PBEsol gives Ba$_{3}$TiSn$_{2}$O$_{9}$ (space group P$\bar{3}$m1) an ε(0) of 31.6.

r²SCAN gives Na$_{2}$In$_{2}$Se$_{3}$Te (space group C2) an ε(0) of 8.2.

r²SCAN predicts that Cs2Na3H5 (space group C2/m) has an ε(0) of 12.4.

PBEsol predicts that VRhGe (space group F-43m) (remark: doubtful) has an ε(0) of 44.9.

LDA predicts that Sr$_{2}$H$_{2}$BrI (space group P4mm) has an ε(0) of 9.0.

In experiments on HgSe (zinc blende, F-43m), the static permittivity is 25.6 (300 K). PBEsol predicts that cinnabar-type HgSe (space group P3$_{2}$21) (remark: doubtful) has an ε(0) of 30.8.

r²SCAN gives BeZnSe$_{2}$ (space group Pmn2$_{1}$) an ε(0) of 8.6.

PBEsol predicts that ilmenite-type ZnGeO3 (space group R-3) has an ε(0) of 15.2.

PBEsol gives RbKAuSb (space group P2$_{1}$/m) (same cell size and shape as RbKAuAs) (remark: doubtful) an ε(0) of 11.9.

r²SCAN gives LiAl$_{2}$NbO$_{6}$ (space group R3) an ε(0) of 14.6.

r²SCAN predicts that CdZn$_{3}$S$_{3}$Se (space group R3m) has an ε(0) of 9.0.

PBEsol gives Zr4Pt4PbGeSn2 (space group Cm) (remark: doubtful) an ε(0) of 21.7.

PBEsol predicts that LaNaOSe (space group P4/nmm) has an ε(0) of 18.2.

r²SCAN predicts that Li2Ta2SeS3 (space group P3m1) has an ε(0) of 14.3.

r²SCAN gives CdZn3S2Se2 (space group R3m) (on the lattice of MgZn3S2Se2) an ε(0) of 9.1.

r²SCAN gives Cs$_{2}$CaCd$_{2}$Se$_{4}$ (space group C2/m) (under biaxial strain of -2% in the (010) plane) an ε(0) of 9.9.